Calculated properties

- monoclinic HfO2 (space group P21/c), Ir on Hf's site, net spin 1 μB at charge -4 and 0 μB at charge -5, in a metastable form at charge -5: DD-r2SCAN + one-dimensional multiphonon theory with HSE06 coupling (remark: one charge is never the lowest (negative U); an unsure charge correction; the repulsion is overstated; depends on where the coupling is taken; such values missed their lab check badly, and real capture can be far faster) electron capture cross section by direct multiphonon emission at 300 K for the defect in charge state -4 3.7e-23 cm²